[HSE06+D3(BJ)] Pt4S2Se5Te in P3m1, +1.5% (0001) biaxial strain: volume = 19.0 Å³/atom
[r²SCAN+rVV10] Cr3N in P6322: volume = 9.9 Å³/atom
[optB88-vdW] TaNb6Au in Pm-3: volume = 18.3 Å³/atom
[DFT-HSE06] Sr2Ir2CdSi in P4mm: volume = 24.7 Å³/atom
[DFT-r2SCAN] NaLaVO4 in P4/nmm, uniaxial [001] strain of -2.25% (remark: not the ground state): volume = 12.7 Å³/atom
[r²SCAN+D3(BJ)] Cd2Sc3InO8 in R-3m: volume = 13.1 Å³/atom
[DFT-PBEsol] CdInAlTe4 in I-4: volume = 33.4 Å³/atom
[DFT-r2SCAN] In3Al2P5 in I-4m2, +2% biaxial strain in the (001) plane: volume = 24.0 Å³/atom